Simulation summary

1. Mo₆S₈Sc in R3̄, #148: r2SCAN average volume per atom 18 A^3/atom